## Hf₃Zn₁₁(010) surface (Cmmm, #65), slab: large
the study of adsorption in BEEF-vdW (on RPBE's structures) results
standard deviation of the hydrogen adsorption energy over the BEEF-vdW ensemble: 0.10 eV
standard deviation of the nitrogen adsorption energy over the BEEF-vdW ensemble: 0.32 eV
BEEF-vdW ensemble standard deviation of E_ads(H) − E_ads(N): 0.29 eV

## K₄MgBr₆(112̄0) surface (R3̄c, #167)
r2SCAN+rVV10 results
surface energy: 0.23 J/m2

## Mg3Hg2S5 (I-4m2)
a search for surface states (r2SCAN+rVV10) results
calculated band gap narrowing due to unoccupied surface states: 0.00 eV
calculated in-gap extent of occupied surface states above the bulk VBM: 0.00 eV
calculated energy range of the band gap covered by surface states: 0.00 eV

## alumotantite (aluminum tantalate)
HSE06 (on a learned potential's structures, which DFT didn't relax again where its forces were small, with any size correction from that potential's own relaxations, and in HSE06's lattice) results
remark: here with no correction for the supercell's size
HSE06 hybrid-functional 3D percolation barrier for oxygen vacancy hopping: 1.97 eV

## nickel sulfate (Cmcm, #63)
r2SCAN meta-GGA results
net magnetic moment μ: 0.00 Bohr magnetons per atom

## YFe₂B₆(121) surface (Immm, #71), no spin
r2SCAN meta-GGA results
work function φ: 4.43 eV

## Hf2Ti3C4 (C2/m), (31-2) surface, slab: large
BEEF-vdW, on RPBE's structures results
adsorption energy ΔE_Cl calculated with the BEEF-vdW functional: -2.49 eV

## Ag₂CdSnS₄ (I4̄2m, #121)
r2SCAN meta-GGA results
density ρ: 4.86 g/cm³
formation energy ΔEcp relative to the most competing phases: 8 meV per atom
cohesive energy (E_coh): 3.19 eV atom⁻¹
expt.: Ag2CdSnS4 (orthorhombic, Cmc21): density = 4.9521 g/cm³ (X-ray density)

## ordered Hf₀.₅Zr₂.₅Si₂(211) surface (P4/m, #83)
r2SCAN meta-GGA results
work function φ: 3.73 eV

## BaCaSi (Pnma, #62)
HSE06 with spin-orbit coupling results
offset of the lowest direct bandgap above the fundamental bandgap (HSE06 hybrid functional with spin–orbit interaction): 0.00 eV
HSE06 band gap reduction due to spin-orbit coupling: 0.00 eV

## SrGaAsO (P63mc)
r2SCAN meta-GGA results
shear modulus μ: 38 GPa
tensile modulus: 96 GPa

## RhAsSe (P2₁3, #198), neutral V_Se, Se-rich
r2SCAN meta-GGA results
formation energy E_f: 3.60 eV